First-principles data

HSE06 (partly with r²SCAN force constants) + T-matrix and Boltzmann transport gives Hf-site Mn in monoclinic hafnium dioxide (space group P21/c) (1 × 10^20 defects per cm^3, each with charge -2 and 5 unpaired electrons, no phonon scattering by free carriers) (remark: the same calculation in r2SCAN missed its lab check on dopants that give free carriers; the defect's scattering is probably a little low; leaves out scattering by the defect's spin or reorientation; the host's anharmonic force constants fit less well than usual) a defect contribution to the mean phonon scattering rate at 1.5 THz of 3.1 ns⁻¹, a defect contribution to the mean phonon scattering rate at 2 THz of 9.6 ns⁻¹, a defect contribution to the mean phonon scattering rate at 3 THz of 35 ns⁻¹, a defect contribution to the mean phonon scattering rate at 4 THz of 56 ns⁻¹, a defect contribution to the mean phonon scattering rate at 6 THz of 48 ns⁻¹ and a defect contribution to the mean phonon scattering rate at 8 THz of 90 ns⁻¹.